Task: estimate the r²SCAN+U+rVV10 result for KMnCl$_{3}$ (space group Pnma).
Answer: formation energy -1.91 eV/atom
In experiments on KMnCl3 (phase not stated), the formation enthalpy is -223.4 kcal/mol (298 K, solution calorimetry).

Task: estimate the r²SCAN+rVV10 result for CuAu5Se3 (space group P21/m).
Answer: formation energy 0.02 eV/atom

Q: What does r²SCAN+rVV10 give for BiInWSe5 (space group P1)?
A: The formation energy is -0.49 eV/atom.

Task: estimate the r2SCAN result for BaGa$_{2}$GeTe$_{5}$ (space group P$\bar{1}$).
Answer: formation energy -0.71 eV/atom